Formula  Symmetry  Theory  Remark  Result
calcium gluconate  C2, #5  r²SCAN+rVV10  -  bulk modulus B 26 GPa
CeMg2H7  P41212, #92  DFT (r2SCAN)  -  theoretical density 3.50 g/cm^3
ScZr2Rh4Zn  R-3m  DFT (r2SCAN)  elastically unstable  theoretical density 8.99 g/cm^3
SrAgZn2Ge  Imm2  DFT (r2SCAN)  -  absorptive part ε2 of the interband dielectric function averaged from 800 to 2500 nm 16
FeO3  C2/m  r²SCAN+U+rVV10  -  average Bader volume of Fe 8.6 Å3; average Bader volume of O 14.4 Å3
Cu6TiNbSe8  P-42m, #111  DFT (r2SCAN)  -  magnetization M 0.03 μB/atom
C13H8ClCuN5O  P21/m, #11  r²SCAN+rVV10  -  electric field gradient Vzz at Cu -7.70 ×10²¹ V/m²; quadrupole asymmetry parameter for copper 0.58; absolute value of the nuclear quadrupole coupling constant of copper 40.9 MHz; highest Cu NQR frequency 21.6 MHz; electric field gradient Vzz at O -15.7 ×10²¹ V/m²; quadrupole asymmetry parameter for oxygen 0.15
SrCCl  C2/m, #12  DFT (r2SCAN)  -  energy spacing of the two uppermost valence bands 0.65 eV